Computed values

1. ScBi$_{4}$SbTe$_{9}$ (Cm), 2D sheet, 1L: r2SCAN+D3(BJ) (remark: doubtful) valence band maximum below the vacuum level 5.58 eV
2. YbOBr (P4/nmm), I substituting for Br, 1 in 8: rVV10 calculated maximum bandgap in the neighbourhood of the Fermi energy 3.862 eV, calculated highest occupied to lowest unoccupied eigenvalue gap 0.000 eV
3. Ga6PAs5 (C2): PBE0-1/3 calculated E$_{g}$ 2.78 eV
4. NiAgCu$_{4}$Al$_{2}$ (R3m), (11-20) slab, 4.1 Å slab: GGA-PBEsol (remark: doubtful) mean density of states in a window of roughly ±0.2 eV centred on E$_{F}$ 0.406 states/eV per atom